At the MS-B86bl level, rhombohedral Hf<sub>5</sub>ZrSe<sub>3</sub> [R3] shows a calculated electronic band gap of 0.0 eV.